Simulation summary

With DFT (PBEsol), we obtain for NbSi2 [P3212] a N(E) within ~0.4 eV of EF of 0.325 states/eV per atom.
Calculations on neutral antisite aluminum on the niobium sublattice in ordered Nb₃Al₀.₅Ga₀.₅ [Pm3̄] (32-atom supercell) with DFT (r2SCAN) yield a N(E) within ~0.4 eV of EF of 0.966 states/eV per atom.
Calculations on a neutral vacant antimony site in SnSb₂S₂Te₂ [R3̄m] (28-atom supercell) with DFT (LDA) yield a N(E) within ~0.4 eV of EF of 0.385 states/eV per atom.
With DFT (PBE), we obtain for sulfur incorporated on the nitrogen sublattice in TaNbCN [P3m1] (1 in every 9 substituted) a N(E) within ~0.4 eV of EF of 0.464 states/eV per atom.
Calculations on Bi substituting for Sn (next to 3 Se and 3 Te) in Sn2S2SeTe [P3m1] (under -0.75% of biaxial strain in the (0001) plane (on the ordered crystal's own axes), 12.5% Bi) with revPBE+D3(BJ) yield a N(E) within ~0.4 eV of EF of 0.326 states/eV per atom.
Calculations on nitrogen incorporated on the oxygen sublattice in BaTi₂As₂O [P4/mmm] (1 in every 4 substituted) with DFT (PBE) yield a N(E) within ~0.4 eV of EF of 0.571 states/eV per atom.
Calculations on TaSn₃Se₈ [C2/m] with optB86b-vdW (remark: doubtful) yield a N(E) within ~0.4 eV of EF of 0.305 states/eV per atom.
With DFT (PBE), we obtain for ordered Na₀.₅Li₀.₅Ga₄ [C2/m] a N(E) within ~0.4 eV of EF of 0.218 states/eV per atom.
Calculations on ordered Hf₀.₈Zr₀.₂N [I4/mmm] with optB86b-vdW yield a N(E) within ~0.4 eV of EF of 0.306 states/eV per atom.
Calculations on arsenic incorporated on the sulfur sublattice (next to 3 Nb) in NbMoSSe₃ [P3m1] (1 in every 6 substituted) with GFN1-xTB (tight binding) (remark: doubtful: it relaxed to a cell whose proportions differ from the given one's by over 8%) yield a N(E) within ~0.4 eV of EF of 0.596 states/eV per atom.
With DFT (r2SCAN), we obtain for fluorine incorporated on the oxygen sublattice (site 3 of 4) in SrCaIr₃O₈ [R3m] (1 in every 16 substituted) a N(E) within ~0.4 eV of EF of 0.417 states/eV per atom.
Calculations on P substituting for C (site 3 of 4) in SnGe7C4 [P3m1] (25% P) with DFT (LDA) yield a N(E) within ~0.4 eV of EF of 0.279 states/eV per atom.
Calculations on antimony incorporated on the tellurium sublattice (site 1 of 5) in ScGe₂InTe₅ [P3m1] (doped with 5% antimony) with DFT (LDA) (remark: doubtful: the average over energy may be far from the value at the Fermi level itself, and can even change the other way) yield a N(E) within ~0.4 eV of EF of 0.371 states/eV per atom.
Calculations on Ni substituting for Ir in IrCo2 [P-3m1] (under -0.8% of biaxial strain in the (0001) plane, 25% Ni) with WC yield a N(E) within ~0.4 eV of EF of 1.120 states/eV per atom, a DOS spin polarization near EF of -25.18 %, a cell spin magnetic moment of 13.78 Bohr magnetons and a highest spin magnetic moment among all atomic sites of 1.733 Bohr magnetons.
Calculations on selenium incorporated on the arsenic sublattice in Mg₂AsH [P4/mmm] (1 in every 8 substituted) with DFT (PBE) yield a N(E) within ~0.4 eV of EF of 0.066 states/eV per atom.
With DFT (PBE), we obtain for B2 IrAl (remark: doubtful) a N(E) within ~0.4 eV of EF of 0.246 states/eV per atom.
Calculations on hafnium incorporated on the titanium sublattice (site 1 of 3) in NbTi₃Si₄ [Pmmm] (+1% biaxial strain in the (001) plane (indexed on the ordered cell), 8.33% Hf doping) with PW91 yield a N(E) within ~0.4 eV of EF of 0.604 states/eV per atom.
With DFT (r2SCAN), we obtain for Sr₂HfRuO₆ [I4/m] a N(E) within ~0.4 eV of EF of 0.231 states/eV per atom, a DOS spin polarization near EF of -99.05 % and a highest spin magnetic moment among all atomic sites of 1.441 Bohr magnetons.
Calculations on a neutral hydrogen interstitial defect in ordered Ta₀.₂₅Nb₀.₇₅ [Fm3̄m] (32-atom supercell) with revPBE yield a N(E) within ~0.4 eV of EF of 1.297 states/eV per atom.
Calculations on Ta₃Hf₃Ti₂Si₈ [Pmm2] with DFT (r2SCAN) yield a N(E) within ~0.4 eV of EF of 0.472 states/eV per atom.
With DFT (PBE), we obtain for In substituting for Sn (site 2 of 2) in Sn2SiGe3 [P3m1] (1 in 8) a N(E) within ~0.4 eV of EF of 0.139 states/eV per atom.
With DFT (r2SCAN), we obtain for Ti4CN [Cmmm] a N(E) within ~0.4 eV of EF of 0.499 states/eV per atom.
Calculations on manganese incorporated on the iron sublattice in LaFeSi [P4/nmm] (1 in every 8 substituted) with DFT (PBEsol) yield a N(E) within ~0.4 eV of EF of 0.879 states/eV per atom, a DOS spin polarization near EF of -12.25 %, a cell spin magnetic moment of 2.096 Bohr magnetons and a highest spin magnetic moment among all atomic sites of 1.518 Bohr magnetons.
Calculations on Li₃TlSe₃ [Pm3̄m] with DFT (PBE) (remark: doubtful) yield a N(E) within ~0.4 eV of EF of 0.253 states/eV per atom.
With DFT (PBEsol), we obtain for WMoCuAl₅ [P4/mmm] a N(E) within ~0.4 eV of EF of 0.162 states/eV per atom.
With DFT (LDA), we obtain for antimony incorporated on the germanium sublattice in GeSi₄C [P3m1] (1 in every 4 substituted) a N(E) within ~0.4 eV of EF of 0.129 states/eV per atom.
Calculations on neutral antisite silicon on the carbon sublattice in Si₄Ge₃C [P4̄3m] (32-atom supercell) with GFN1-xTB (tight binding) yield a N(E) within ~0.4 eV of EF of 0.097 states/eV per atom.
With DFT (PBE), we obtain for Nb₃CN₂ [I4/mmm] a N(E) within ~0.4 eV of EF of 0.452 states/eV per atom.
With DFT (r2SCAN), we obtain for Nb substituting for Sn in SnSiGe2 [P63mc] (under +0.8% of biaxial strain in the (0001) plane (on the ordered crystal's own axes), 25% Nb) a N(E) within ~0.4 eV of EF of 0.232 states/eV per atom.
With DFT (r2SCAN), we obtain for NiAs-type PtSn a N(E) within ~0.4 eV of EF of 0.354 states/eV per atom.
With DFT (PBE), we obtain for W substituting for Cr (site 2 of 2) in MoCr3B4 [Amm2] (11.1% W) a N(E) within ~0.4 eV of EF of 0.621 states/eV per atom.
With rev-vdW-DF2, we obtain for neutral antisite nickel on the sulfur sublattice (next to 3 Ni) in PtNiS₂ [R3m] (28-atom supercell) a N(E) within ~0.4 eV of EF of 0.598 states/eV per atom.